DFT results

According to PBEsol+D3(BJ), AlGa2NP2 (I-4m2) has an electron effective mass of 0.15 m_e. At the rVV10 level, C2INO (P-1) shows an electron effective mass of 3.81 m_e. According to MS1, Zr2Ta3Nb3O12 (P1) (remark: doubtful) has an electron effective mass of 2.50 m_e. At the DFT-LDA level, CaSr2BN3 (P4/mmm) shows an electron effective mass of 0.29 m_e.